Relaxed structures from a DFT study of C on Si's site near the interface of SiO2 on 4H-SiC(11-20)

They can include metastable forms and reference structures, such as a clean host or a free molecule. Learned potentials proposed many of the starting structures, and made any amorphous part.

A periodic cell (C161H8O114Si211, charge +1, net moment 1 μB), relaxed in HSE06:
494
Lattice="10.6618 10.0772 0 -10.6618 10.0772 0 0.455 0.5969 26.1351" pbc="T T T"
C -2.559 12.193 0.548
C 8.104 12.192 0.543
C -4.247 9.521 0.622
C 6.415 9.52 0.621
Si -7.863 10.23 0.634
Si 2.799 10.229 0.633
C -7.838 12.153 0.602
C 2.825 12.152 0.596
Si 4.571 5.188 0.739
C -6.112 7.076 0.667
C 4.549 7.076 0.669
Si -4.32 7.621 0.673
Si 6.341 7.621 0.676
Si -2.546 10.289 0.732
Si 8.117 10.287 0.729
Si 4.57 15.265 0.735
Si 1.022 2.635 0.781
C 0.934 4.531 0.796
C -4.327 4.596 0.838
Si -0.74 5.353 0.804
C -0.613 7.222 0.752
C -9.584 9.513 0.761
C 1.078 9.514 0.762
Si 1.022 12.711 0.776
Si -4.332 12.804 0.787
Si 6.33 12.803 0.783
C 0.933 14.606 0.795
C -4.327 14.674 0.843
Si -0.739 15.429 0.809
C -0.611 17.298 0.754
Si 1.173 7.67 0.903
Si 1.175 17.747 0.902
Si -1.642 2.729 2.148
Si 0.126 0.17 2.232
C -3.391 7.108 2.232
C 7.271 7.107 2.233
Si -1.615 7.772 2.243
C -6.988 9.615 2.205
C 3.673 9.615 2.204
C -1.648 9.658 2.244
C 9.015 9.657 2.241
Si -5.213 10.225 2.169
Si 0.125 10.248 2.233
Si 5.448 10.225 2.167
Si -6.965 12.743 2.197
Si 3.697 12.743 2.192
Si -1.641 12.805 2.153
Si -1.615 17.848 2.243
C 0.118 2.054 2.272
C -1.635 4.62 2.284
C 3.684 4.55 2.256
Si -3.412 5.224 2.322
Si 1.912 5.161 2.301
Si -6.942 7.711 2.256
Si 3.719 7.712 2.257
C -5.201 12.113 2.273
C 0.119 12.131 2.271
C 5.46 12.112 2.269
C 3.684 14.627 2.253
C -1.634 14.696 2.292
Si 1.911 15.237 2.3
Si -3.411 15.302 2.327
C 1.984 7.031 2.385
C 1.985 17.107 2.384
C -4.305 9.616 3.733
C 6.356 9.616 3.73
C -7.868 12.135 3.75
C 2.793 12.135 3.747
C -2.528 12.165 3.735
C 8.132 12.165 3.729
Si 1.013 2.679 3.8
C -4.313 4.571 3.824
C 1.017 4.56 3.83
Si -0.75 5.213 3.815
Si 4.579 5.199 3.791
C -6.048 7.098 3.781
C -0.745 7.115 3.792
C 4.613 7.098 3.782
Si -4.281 7.731 3.77
Si 1.036 7.719 3.831
Si 6.38 7.732 3.77
C -9.633 9.608 3.77
C 1.027 9.609 3.772
Si -7.861 10.243 3.753
Si 2.8 10.243 3.753
Si -2.535 10.272 3.769
Si 8.126 10.272 3.764
Si -4.31 12.758 3.792
Si 1.012 12.755 3.8
Si 6.35 12.758 3.788
C -4.312 14.648 3.829
C 1.017 14.636 3.831
Si -0.749 15.29 3.824
Si 4.578 15.275 3.788
C -0.744 17.19 3.791
Si 1.037 17.796 3.829
Si 0.133 0.167 5.308
C 0.128 2.057 5.331
Si -1.645 2.693 5.294
C -1.642 4.58 5.338
C 3.69 4.572 5.327
Si -3.418 5.208 5.34
Si 1.916 5.202 5.344
C -3.406 7.104 5.315
C 7.256 7.103 5.315
Si -6.959 7.722 5.309
Si -1.637 7.734 5.321
Si 3.699 7.723 5.309
C -6.971 9.611 5.296
C -1.648 9.626 5.309
C 3.688 9.612 5.296
C 9.014 9.624 5.303
Si -5.197 10.243 5.288
Si 0.133 10.244 5.312
Si 5.462 10.244 5.284
C -5.197 12.136 5.326
C 0.128 12.135 5.334
C 5.462 12.136 5.32
Si -6.976 12.759 5.296
Si -1.644 12.77 5.302
Si 3.684 12.759 5.294
C 3.687 14.649 5.324
Si -3.417 15.285 5.345
Si 1.915 15.279 5.344
Si -1.637 17.811 5.316
C 1.924 7.098 5.355
C -1.641 14.657 5.356
C 1.926 17.174 5.353
C -6.072 7.099 6.843
C 4.586 7.099 6.844
Si -4.299 7.727 6.843
Si 6.358 7.728 6.839
C -9.639 9.614 6.85
C -4.308 9.617 6.835
C 6.35 9.615 6.83
Si -7.861 10.243 6.835
Si 2.797 10.243 6.835
Si -2.533 10.252 6.846
Si 8.125 10.251 6.835
C -7.865 12.136 6.837
C 2.795 12.137 6.837
C 8.125 12.143 6.838
Si 1.02 2.684 6.863
C -4.307 4.575 6.87
C 1.026 4.572 6.876
Si -0.748 5.209 6.863
Si 4.582 5.205 6.857
C -0.747 7.107 6.858
Si 1.028 7.726 6.87
C 1.02 9.615 6.854
C -2.532 12.148 6.852
Si -4.31 12.763 6.86
Si 1.019 12.761 6.865
Si 6.349 12.763 6.853
C -4.304 14.653 6.879
C 1.024 14.65 6.882
Si -0.747 15.289 6.883
Si 4.581 15.281 6.854
C -0.744 17.182 6.852
Si 1.032 17.804 6.866
C 0.127 2.061 8.404
Si -1.647 2.686 8.38
C -1.637 4.574 8.392
C 3.696 4.569 8.395
Si -3.409 5.207 8.392
Si 1.917 5.203 8.405
C -3.408 7.103 8.38
C 1.918 7.1 8.401
C 7.251 7.104 8.378
Si -6.96 7.722 8.371
Si -1.636 7.732 8.389
Si 3.69 7.722 8.37
C -6.973 9.61 8.376
C -1.648 9.626 8.388
C 3.683 9.611 8.376
C 9.014 9.618 8.373
Si -5.198 10.244 8.375
Si 0.129 10.25 8.39
Si 5.457 10.246 8.368
C -5.198 12.14 8.399
C 0.128 12.144 8.412
C 5.459 12.139 8.393
Si -6.979 12.757 8.375
Si -1.642 12.774 8.394
Si 3.682 12.76 8.373
C 3.691 14.649 8.393
C -1.634 14.663 8.444
Si -3.41 15.29 8.399
Si 1.919 15.284 8.403
C 1.925 17.178 8.398
Si -1.639 17.812 8.368
Si 0.129 20.324 8.382
Si 1.012 2.679 9.947
C -4.29 4.57 9.93
C 1.03 4.568 9.943
Si -0.742 5.204 9.918
Si 4.58 5.2 9.928
C -6.065 7.094 9.896
C -0.737 7.101 9.919
C 4.584 7.091 9.895
Si -4.289 7.728 9.911
Si 1.031 7.727 9.93
Si 6.348 7.731 9.894
C -9.647 9.617 9.924
C -4.31 9.623 9.918
C 1.012 9.623 9.933
C 6.342 9.615 9.909
Si -7.87 10.236 9.909
Si 2.79 10.239 9.912
Si 8.12 10.237 9.904
Si -2.532 10.258 9.926
C -7.876 12.126 9.9
C 2.788 12.133 9.905
C 8.123 12.131 9.921
C -2.529 12.176 9.944
Si -4.318 12.759 9.941
Si 6.349 12.758 9.931
C -4.29 14.649 9.94
Si 4.602 15.277 9.915
C -0.734 17.196 9.898
Si 1.038 17.811 9.918
Si 1.017 12.765 9.95
C 1.028 14.652 9.953
Si -0.726 15.325 9.964
C -1.619 4.57 11.45
C -3.376 7.1 11.437
C 7.252 7.108 11.424
Si -6.953 7.702 11.423
Si 3.698 7.706 11.421
C -6.988 9.589 11.449
C 3.678 9.595 11.448
C 9.005 9.592 11.444
Si -5.224 10.243 11.45
Si 5.439 10.248 11.443
Si -7.006 12.74 11.432
Si 3.679 12.748 11.429
C 1.926 17.161 11.446
Si -1.636 17.787 11.408
C 0.11 2.058 11.508
Si -1.656 2.681 11.455
C 3.691 4.549 11.459
Si -3.394 5.201 11.458
Si 1.925 5.202 11.474
C 1.927 7.097 11.458
Si -1.607 7.73 11.455
C -1.652 9.621 11.454
Si 0.12 10.259 11.472
C -5.227 12.136 11.478
C 5.451 12.137 11.475
C 0.113 12.174 11.521
Si -1.652 12.795 11.491
C 3.726 14.629 11.452
Si -3.453 15.312 11.469
Si 1.96 15.281 11.451
Si 0.115 20.311 11.461
C -1.566 14.768 11.628
C -6.007 7.026 12.89
C 4.643 7.025 12.892
Si -4.273 7.731 12.946
Si 6.364 7.748 12.939
C -7.942 12.079 12.909
C 2.759 12.093 12.914
C -1.169 15.452 12.906
C -0.818 16.944 12.942
C -4.266 4.561 13.012
C 1.085 4.608 13.046
Si 4.577 5.149 13
Si -0.706 5.223 12.963
C -0.705 7.108 12.997
Si 1.073 7.739 13.007
C -4.359 9.623 12.979
C 1 9.621 13.004
C 6.299 9.627 12.976
Si -7.916 10.191 12.98
Si -2.58 10.218 12.98
Si 2.773 10.217 12.985
Si 8.078 10.217 12.962
C -2.593 12.118 12.963
C 8.088 12.109 12.983
Si -4.348 12.748 13.029
Si 6.338 12.754 13.03
C -4.298 14.64 13.001
Si 4.622 15.226 13
Si 1.058 17.721 13
C 0.963 19.617 12.993
Si 1.01 2.707 13.057
Si 1.041 12.78 13.067
C 1.34 14.623 13.064
C -1.533 14.795 14.201
Si -1.661 12.858 14.324
Si -1.682 2.717 14.432
Si -6.799 7.674 14.385
Si 3.857 7.673 14.394
C 8.994 9.513 14.41
Si -7.102 12.651 14.429
Si 3.592 12.666 14.436
Si -3.416 15.4 14.447
C -1.614 4.598 14.466
Si -3.36 5.293 14.489
C -3.398 7.154 14.493
C 2.076 7.201 14.526
C 7.237 7.161 14.492
Si -1.639 7.695 14.521
C -6.957 9.511 14.477
C 3.719 9.514 14.483
C -1.678 9.557 14.464
Si 0.03 10.217 14.501
C 2.075 17.266 14.527
Si -1.664 17.746 14.477
Si 0.031 20.267 14.492
C 0.058 2.013 14.58
C 3.729 4.482 14.585
Si 1.994 5.318 14.594
Si -5.224 10.208 14.565
Si 5.446 10.217 14.569
C -5.311 12.105 14.558
C 0.052 12.126 14.575
C 5.374 12.109 14.563
C 3.784 14.564 14.598
Si 2.076 15.392 14.614
H 8.492 9.835 15.332
H -2.174 9.931 15.367
H -7.792 12.146 15.63
H 2.885 12.168 15.634
O -5.904 7.256 15.718
O 4.761 7.252 15.726
O 0.966 5.048 15.82
O -0.958 6.911 15.838
O -7.606 9.463 15.786
O -4.47 9.457 15.817
O 0.567 9.471 15.848
O 3.062 9.47 15.788
O 6.203 9.464 15.82
O -2.255 12.578 15.831
O -4.183 15.026 15.822
O 0.983 15.115 15.781
Si -0.6 15.445 15.763
O -0.923 17.038 15.784
O 0.558 19.53 15.845
O -4.191 4.994 15.861
Si -0.64 5.303 15.903
O -5.2 12.739 15.86
O 5.51 12.746 15.861
O 0.335 2.411 15.965
Si -4.369 7.813 15.964
Si 6.284 7.825 15.978
Si 1.783 8.406 15.954
O 8.46 12.4 15.95
O 0.283 12.518 15.967
Si -5.655 14.331 15.98
Si 5.038 14.334 15.999
Si 1.781 18.478 15.958
Si -0.972 2.793 16.928
Si -1.045 12.966 16.863
O -1.134 14.591 17.028
O -1.054 4.411 17.199
O 1.664 7.608 17.338
O 1.656 17.686 17.345
O 4.407 4.603 17.418
O -3.726 7.485 17.417
O 6.939 7.49 17.422
O 4.389 14.659 17.423
O -0.971 2.067 18.332
O -1.112 12.284 18.281
Si 1.721 7.791 18.94
Si -3.503 8.108 18.911
Si 7.156 8.115 18.921
Si 1.714 17.882 18.948
O -2.068 8.868 18.964
O 8.592 8.869 18.981
Si -6.104 14.363 18.99
Si 4.556 14.361 18.996
O -4.814 9.029 19.144
O 5.843 9.035 19.145
O -7.38 8.074 19.222
O 3.288 8.063 19.218
O 0.61 8.902 19.325
O -6.703 12.921 19.296
O 3.992 12.907 19.311
O 0.603 18.996 19.334
O -4.545 14.379 19.379
O 6.114 14.41 19.382
O -6.902 10.462 19.611
O 3.738 10.453 19.628
O 1.4 6.47 19.824
O 1.391 16.563 19.834
Si -1.338 2.126 19.902
O 3.757 5.36 19.861
Si -6.259 9.033 19.86
Si 4.398 9.03 19.863
Si -1.366 12.239 19.876
O 3.736 15.427 19.858
Si -0.836 9.227 19.973
Si -0.842 19.293 20.003
O -3.455 7.064 20.131
O 7.193 7.068 20.139
O 7.778 12.557 20.137
O -2.905 12.532 20.21
O 1.712 1.96 20.274
O -0.948 10.779 20.345
Si -7.355 11.827 20.257
Si 3.309 11.829 20.267
O 1.719 12.065 20.266
O 9.673 10.747 20.451
O -0.475 3.21 20.722
O -0.478 13.31 20.685
Si -3.798 13.779 20.684
Si 6.881 13.781 20.661
Si 2.476 5.708 20.777
Si 2.467 15.795 20.782
Si 1.003 2.978 21.31
O -2.923 4.873 21.349
Si 0.991 13.072 21.298
O -2.931 14.953 21.35
O 1.78 4.389 21.371
O -0.937 8.486 21.393
O -6.079 8.662 21.418
O 4.58 8.654 21.42
O 1.759 14.486 21.383
O -0.932 18.504 21.399
Si -3.477 6.363 21.588
Si -3.489 16.441 21.595
O -6.932 11.861 21.811
O 3.728 11.865 21.822
O -4.868 13.343 21.784
O 5.823 13.309 21.76
O 3.02 6.609 22.011
O 3.028 16.692 22.01
O -4.992 6.39 22.165
O 5.658 6.38 22.169
Si -6.253 7.38 22.388
Si 4.4 7.374 22.39
O -2.53 7.028 22.711
Si -5.664 12.291 22.692
Si 5.011 12.288 22.686
O -2.551 17.1 22.729
O 1.017 2.328 22.799
Si -1.667 8.384 22.822
O 0.992 12.412 22.784
Si -1.668 18.445 22.828
O -4.751 11.02 23.013
O 5.91 11.008 23.016
O -2.672 9.593 23.158
O 8.001 9.591 23.152
O -6.269 7.892 23.915
O 4.387 7.888 23.916
Si 7.201 10.745 23.949
O -0.526 8.296 23.973
Si -3.465 10.752 23.951
O -2.574 12.108 23.967
O 8.085 12.104 23.963
O 4.543 12.99 24.05
O -0.528 18.361 23.98
O -0.62 3.775 24.077
O -6.14 12.973 24.061
O -0.621 13.86 24.082
Si 0.861 3.143 24.182
Si 0.857 13.22 24.175
O 2.223 4.031 24.37
O 2.228 14.096 24.359
O -3.066 4.559 24.466
O -3.068 14.637 24.471
Si -2.012 3.305 24.776
Si -2.012 13.386 24.782
Si 3.635 3.667 25.146
Si 3.641 13.742 25.137
Si -6.705 8.346 25.39
Si 3.956 8.345 25.391
Si -0.359 8.98 25.42
O -4.178 10.477 25.408
O 6.486 10.471 25.405
Si -0.359 19.053 25.422
Si -2.891 5.788 25.534
O -3.213 7.407 25.486
O 7.448 7.407 25.489
O -6.791 9.982 25.5
O 3.87 9.982 25.5
O 9.149 10.107 25.549
Si -2.893 15.866 25.538
O 0.767 2.453 25.648
O 4.321 5.088 25.558
O 0.967 9.952 25.555
O -1.512 10.111 25.551
O 0.767 12.529 25.642
O 4.318 15.166 25.555
O 0.966 20.028 25.556
O -1.284 5.643 25.709
O 2.47 7.741 25.723
O -1.287 15.719 25.717
O 2.472 17.819 25.721
H -4.649 12.967 25.757
H 6.015 12.964 25.753
H 1.914 5.527 26.061
H 1.912 15.604 26.059

A periodic cell (C161H8O114Si211), relaxed in HSE06:
494
Lattice="10.6618 10.0772 0 -10.6618 10.0772 0 0.455 0.5969 26.1351" pbc="T T T"
C -2.559 12.192 0.546
C 8.104 12.191 0.544
C -4.248 9.52 0.622
C 6.415 9.519 0.621
Si -7.863 10.229 0.636
Si 2.799 10.227 0.632
C -7.839 12.153 0.602
C 2.826 12.151 0.593
Si 4.571 5.187 0.741
C -6.113 7.076 0.667
C 4.549 7.074 0.669
Si -4.32 7.62 0.676
Si 6.341 7.62 0.677
Si -2.546 10.287 0.732
Si 8.116 10.287 0.732
Si 4.57 15.265 0.737
Si 1.022 2.634 0.782
C 0.934 4.53 0.797
C -4.327 4.595 0.839
Si -0.74 5.352 0.807
C -0.613 7.221 0.753
C -9.584 9.513 0.762
C 1.078 9.512 0.76
Si 1.022 12.71 0.774
Si -4.332 12.803 0.788
Si 6.33 12.803 0.786
C 0.933 14.606 0.792
C -4.327 14.672 0.843
Si -0.74 15.429 0.809
C -0.612 17.297 0.754
Si 1.174 7.668 0.903
Si 1.174 17.746 0.903
Si 0.126 0.169 2.234
Si -1.642 2.727 2.152
C -3.391 7.107 2.233
C 7.271 7.106 2.233
Si -1.615 7.77 2.246
C -6.988 9.615 2.205
C 3.673 9.614 2.203
C -1.648 9.657 2.243
C 9.014 9.656 2.242
Si -5.214 10.223 2.171
Si 0.126 10.246 2.233
Si 5.448 10.223 2.169
Si -6.966 12.742 2.199
Si 3.696 12.742 2.193
Si -1.642 12.804 2.153
Si -1.615 17.847 2.245
C 0.118 2.053 2.272
C 3.684 4.549 2.257
C -1.635 4.619 2.286
Si -3.412 5.223 2.325
Si 1.912 5.159 2.304
Si -6.943 7.711 2.258
Si 3.719 7.71 2.259
C -5.202 12.111 2.272
C 0.119 12.13 2.267
C 5.46 12.111 2.269
C 3.684 14.626 2.253
C -1.635 14.695 2.29
Si 1.911 15.236 2.3
Si -3.411 15.3 2.328
C 1.984 7.03 2.384
C 1.984 17.106 2.383
C -4.305 9.615 3.733
C 6.356 9.614 3.731
C 2.793 12.133 3.745
C -2.528 12.164 3.732
C 8.132 12.163 3.73
Si 1.012 2.678 3.803
C -4.313 4.57 3.825
C 1.017 4.559 3.831
Si -0.75 5.212 3.82
Si 4.579 5.197 3.795
C -6.048 7.097 3.781
C -0.745 7.113 3.793
C 4.614 7.097 3.782
Si -4.282 7.73 3.774
Si 1.037 7.717 3.833
Si 6.38 7.73 3.774
C -9.634 9.607 3.771
C 1.027 9.607 3.771
Si -7.861 10.242 3.756
Si 2.8 10.242 3.754
Si -2.535 10.271 3.77
Si 8.126 10.27 3.768
C -7.869 12.134 3.75
Si -4.311 12.757 3.794
Si 1.012 12.754 3.799
Si 6.35 12.757 3.791
C -4.312 14.647 3.829
C 1.016 14.635 3.827
Si -0.75 15.289 3.824
Si 4.578 15.274 3.791
C -0.745 17.19 3.792
Si 1.037 17.794 3.831
Si 0.133 0.166 5.313
C 0.128 2.056 5.332
Si -1.645 2.691 5.3
C -1.642 4.578 5.341
C 3.69 4.571 5.329
Si -3.418 5.206 5.345
Si 1.915 5.201 5.349
C -3.406 7.102 5.316
C 7.256 7.102 5.316
Si -6.96 7.722 5.312
Si -1.637 7.732 5.324
Si 3.701 7.721 5.314
C -6.972 9.611 5.297
C -1.648 9.624 5.308
C 3.688 9.61 5.296
C 9.014 9.623 5.305
Si -5.197 10.243 5.291
Si 0.133 10.243 5.313
Si 5.463 10.242 5.288
C -5.198 12.135 5.325
C 0.128 12.133 5.329
C 5.462 12.134 5.32
Si -6.976 12.758 5.3
Si -1.644 12.769 5.302
Si 3.684 12.758 5.295
C 3.687 14.648 5.323
Si -3.417 15.284 5.349
Si 1.914 15.278 5.344
Si -1.636 17.809 5.322
C 1.924 7.096 5.355
C -1.641 14.656 5.351
C 1.925 17.174 5.351
C -6.073 7.098 6.843
C 4.588 7.098 6.845
Si -4.3 7.726 6.847
Si 6.361 7.725 6.846
C -4.309 9.616 6.835
C 6.351 9.613 6.832
Si -7.862 10.243 6.839
Si 2.798 10.242 6.838
Si 8.126 10.247 6.843
Si -2.534 10.251 6.846
C -7.865 12.138 6.839
C -2.534 12.145 6.845
C 2.795 12.136 6.833
C 8.124 12.141 6.841
Si 1.018 2.684 6.868
C -4.309 4.573 6.871
C 1.025 4.572 6.881
Si -0.751 5.207 6.871
Si 4.584 5.204 6.863
C -0.746 7.105 6.859
Si 1.03 7.724 6.874
C -9.64 9.614 6.85
C 1.021 9.613 6.852
Si -4.311 12.763 6.862
Si 1.018 12.761 6.864
Si 6.348 12.761 6.858
C 1.024 14.649 6.874
C -4.303 14.652 6.879
Si -0.747 15.286 6.883
Si 4.58 15.281 6.857
C -0.744 17.181 6.854
Si 1.032 17.803 6.87
C 0.124 2.062 8.406
Si -1.652 2.683 8.389
C -1.645 4.573 8.398
C 3.701 4.572 8.401
Si -3.42 5.206 8.401
Si 1.922 5.203 8.412
C -3.41 7.101 8.381
C 1.922 7.099 8.402
C 7.254 7.102 8.38
Si -6.963 7.723 8.374
Si -1.637 7.729 8.391
Si 3.697 7.721 8.377
C -6.974 9.612 8.376
C -1.649 9.622 8.385
C 3.684 9.61 8.376
C 9.015 9.614 8.377
Si -5.199 10.246 8.379
Si 0.128 10.247 8.39
Si 5.46 10.242 8.375
C -5.198 12.141 8.4
C 0.126 12.14 8.403
C 5.457 12.136 8.393
Si -6.977 12.76 8.38
Si -1.645 12.771 8.391
Si 3.68 12.76 8.373
C 3.69 14.648 8.39
C -1.634 14.657 8.429
Si -3.407 15.286 8.407
Si 1.918 15.282 8.401
C 1.925 17.178 8.395
Si -1.634 17.804 8.384
Si 0.128 20.324 8.388
C -4.313 4.571 9.938
C 1.029 4.571 9.946
Si -0.746 5.204 9.924
Si 4.601 5.202 9.938
C -6.067 7.096 9.896
C -0.738 7.099 9.92
C 4.593 7.095 9.9
Si -4.293 7.727 9.913
Si 1.032 7.726 9.931
Si 6.366 7.724 9.911
C -9.647 9.62 9.923
C -4.311 9.621 9.916
C 1.012 9.618 9.928
C 6.344 9.613 9.915
Si -7.871 10.24 9.913
Si 2.788 10.241 9.913
Si 8.124 10.229 9.918
Si -2.534 10.258 9.925
C -7.876 12.131 9.903
C 2.784 12.132 9.896
C 8.116 12.129 9.926
C -2.531 12.168 9.935
Si -4.311 12.767 9.944
Si 1.013 12.763 9.944
Si 6.339 12.758 9.937
C 1.032 14.649 9.929
Si 4.569 15.28 9.93
C -0.729 17.181 9.905
Si 1.036 17.809 9.922
Si 1.011 2.682 9.951
C -4.27 14.654 9.953
Si -0.725 15.295 9.965
C -3.38 7.1 11.438
C 7.279 7.103 11.433
Si -6.958 7.708 11.421
Si 3.703 7.713 11.425
C -6.985 9.597 11.449
Si -5.222 10.249 11.45
Si 5.435 10.252 11.447
Si -6.997 12.749 11.435
Si 3.652 12.76 11.428
C 1.932 17.178 11.442
C 0.106 2.067 11.509
Si -1.663 2.682 11.461
C -1.631 4.571 11.453
C 3.698 4.556 11.461
Si -3.409 5.202 11.462
Si 1.932 5.204 11.477
C 1.93 7.099 11.458
Si -1.611 7.731 11.456
C -1.655 9.617 11.451
C 3.671 9.606 11.452
C 9.014 9.586 11.451
Si 0.117 10.256 11.468
C -5.22 12.14 11.477
C 5.431 12.143 11.475
C 0.108 12.152 11.499
Si -1.638 12.805 11.476
C 3.658 14.641 11.468
Si -3.36 15.292 11.489
Si 1.876 15.293 11.473
Si -1.601 17.758 11.452
Si 0.117 20.319 11.465
C -1.517 14.733 11.61
C -6.013 7.032 12.889
C 4.652 7.034 12.889
Si -4.279 7.736 12.945
Si 6.382 7.741 12.938
C -7.935 12.096 12.912
C 2.701 12.135 12.899
C -0.715 15.309 12.947
C 1.083 4.613 13.048
Si -0.713 5.224 12.966
Si 4.605 5.157 12.997
C -0.707 7.108 12.997
Si 1.074 7.74 13.007
C -4.357 9.627 12.978
C 0.992 9.617 13.001
C 6.299 9.629 12.975
Si -7.908 10.21 12.981
Si -2.577 10.228 12.978
Si 2.75 10.243 12.982
Si 8.082 10.21 12.967
C -2.577 12.124 12.964
C 8.075 12.11 12.987
Si -4.329 12.759 13.027
Si 0.973 12.832 13.047
Si 6.32 12.759 13.028
C -4.279 14.641 13
C 6.368 14.642 13.009
C 0.875 14.764 13.013
Si 4.584 15.233 12.993
C -0.704 16.972 12.966
Si 1.057 17.763 12.993
C 0.981 19.655 12.993
Si 1.012 2.712 13.058
Si -1.654 12.862 14.349
C -1.489 14.765 14.257
Si -1.692 2.719 14.431
Si -6.808 7.676 14.386
Si 3.863 7.684 14.385
C 9.004 9.503 14.41
Si -7.088 12.668 14.43
Si 3.547 12.674 14.417
Si -3.331 15.383 14.426
C -1.634 4.602 14.469
Si -3.387 5.296 14.485
C -3.403 7.156 14.492
C 2.082 7.204 14.524
C 7.263 7.158 14.476
Si -1.643 7.698 14.518
C -6.952 9.517 14.476
C 3.709 9.528 14.474
C -1.679 9.556 14.461
Si 0.029 10.218 14.5
Si 10.692 10.198 14.488
C 5.336 12.122 14.549
C 2.07 17.284 14.519
Si -1.625 17.718 14.458
C 0.05 2.023 14.578
C 3.743 4.496 14.582
Si 2.001 5.323 14.593
Si -5.221 10.216 14.563
Si 5.44 10.225 14.563
C -5.301 12.112 14.554
C 0.051 12.112 14.575
C 3.685 14.576 14.553
Si 1.946 15.414 14.558
H 8.503 9.816 15.334
H -2.174 9.933 15.363
H -7.781 12.162 15.63
H 2.854 12.163 15.616
O -5.908 7.262 15.721
O 4.774 7.265 15.713
O -4.263 5.009 15.833
O 0.961 5.056 15.813
O -0.964 6.915 15.838
O -7.608 9.472 15.783
O -4.469 9.462 15.818
O 0.563 9.464 15.847
O 3.061 9.476 15.785
O 6.206 9.469 15.808
O 5.437 12.779 15.843
O -4.147 15.034 15.801
O 0.984 15.136 15.831
Si -0.616 15.414 15.811
O -0.94 17.014 15.807
O 0.558 19.547 15.848
Si -0.646 5.308 15.898
Si 1.787 8.409 15.947
O -2.252 12.544 15.855
O -5.188 12.75 15.856
Si 1.775 18.487 15.946
O 0.331 2.423 15.963
Si -4.374 7.818 15.959
Si 6.307 7.824 15.951
O 8.453 12.406 15.955
O 0.288 12.524 15.964
Si -5.617 14.352 15.962
Si 4.952 14.367 15.965
Si -0.974 2.801 16.924
Si -1.039 12.946 16.876
O -1.122 14.564 17.099
O -1.057 4.419 17.199
O 1.67 7.617 17.338
O 1.657 17.704 17.342
O 4.439 4.619 17.405
O -3.731 7.491 17.416
O 6.944 7.499 17.411
O 4.342 14.683 17.411
O -0.961 2.076 18.33
O -1.091 12.231 18.285
Si 1.72 7.8 18.937
Si -3.507 8.117 18.906
Si 7.16 8.116 18.907
Si 1.711 17.892 18.94
O -2.07 8.873 18.968
O 8.593 8.879 18.98
Si -6.094 14.374 18.973
Si 4.538 14.375 18.976
O -4.816 9.039 19.145
O 5.848 9.035 19.147
O -7.383 8.082 19.226
O 3.284 8.075 19.228
O 0.607 8.908 19.33
O -6.699 12.932 19.284
O 3.973 12.922 19.301
O 0.605 19.008 19.339
O -4.54 14.388 19.385
O 6.099 14.412 19.359
O -6.901 10.472 19.61
O 3.755 10.465 19.623
O 3.759 5.365 19.846
O 1.4 6.477 19.82
O 1.387 16.573 19.829
Si -1.337 2.135 19.896
Si -6.261 9.041 19.858
Si 4.404 9.037 19.862
Si -1.362 12.227 19.873
O 3.736 15.439 19.86
Si -0.839 9.226 19.98
Si -0.842 19.304 20
O -3.464 7.075 20.129
O 7.202 7.068 20.128
O 7.778 12.569 20.12
Si -7.351 11.841 20.247
O -2.901 12.535 20.199
O 1.716 1.971 20.27
Si 3.309 11.837 20.26
O 1.716 12.058 20.267
O -0.958 10.771 20.379
O 9.669 10.758 20.451
Si 6.872 13.788 20.638
O -0.474 3.217 20.723
O -0.479 13.305 20.681
Si -3.789 13.782 20.681
Si 2.481 5.714 20.765
Si 2.462 15.803 20.775
Si 1.006 2.987 21.305
O -2.935 4.879 21.332
Si 0.99 13.073 21.292
O -2.923 14.956 21.349
O 1.784 4.397 21.365
O -0.938 8.47 21.395
O -6.084 8.669 21.418
O 4.583 8.665 21.422
O 1.757 14.489 21.372
O -0.93 18.517 21.399
Si -3.487 6.368 21.581
Si -3.482 16.445 21.584
O 5.824 13.311 21.746
O -6.926 11.876 21.801
O 3.728 11.874 21.816
O -4.852 13.343 21.788
O 3.027 6.612 22.002
O 3.019 16.697 22.008
O -5.002 6.392 22.161
O 5.664 6.388 22.16
Si -6.261 7.385 22.384
Si 4.406 7.379 22.385
O -2.542 7.027 22.711
Si -5.659 12.296 22.689
Si 5.012 12.296 22.678
O -2.547 17.104 22.722
O 1.02 2.335 22.795
Si -1.672 8.379 22.821
O 0.994 12.417 22.781
Si -1.668 18.45 22.826
O -4.754 11.02 23.014
O 5.909 11.016 23.016
O -2.673 9.592 23.156
O 7.996 9.592 23.154
O -6.273 7.894 23.913
O 4.388 7.885 23.915
Si 7.199 10.748 23.95
O -0.532 8.291 23.975
Si -3.466 10.751 23.951
O -2.575 12.107 23.966
O 8.086 12.106 23.965
O 4.545 13 24.042
O -0.53 18.365 23.979
O -0.619 3.775 24.077
O -6.14 12.977 24.058
O -0.622 13.859 24.081
Si 0.862 3.146 24.181
Si 0.858 13.223 24.173
O 2.224 4.033 24.37
O 2.228 14.099 24.357
O -3.065 4.559 24.467
O -3.068 14.636 24.471
Si -2.012 3.305 24.779
Si -2.013 13.384 24.782
Si 3.636 3.667 25.146
Si 3.642 13.744 25.135
Si -6.705 8.347 25.39
Si 3.957 8.343 25.39
Si -0.361 8.977 25.421
O -4.178 10.475 25.407
O 6.485 10.472 25.406
Si -0.36 19.054 25.423
Si -2.891 5.788 25.536
O -3.213 7.406 25.487
O 7.447 7.406 25.488
O -6.792 9.983 25.5
O 3.87 9.979 25.498
O -1.513 10.109 25.55
O 9.149 10.108 25.549
Si -2.893 15.865 25.539
O 0.769 2.453 25.646
O 4.322 5.088 25.558
O 0.965 9.95 25.553
O 0.769 12.529 25.638
O 4.318 15.168 25.555
O 0.965 20.029 25.556
O -1.284 5.642 25.71
O 2.47 7.739 25.722
O -1.287 15.72 25.714
O 2.47 17.819 25.721
H -4.649 12.966 25.757
H 6.015 12.966 25.753
H 1.913 5.527 26.062
H 1.911 15.604 26.057
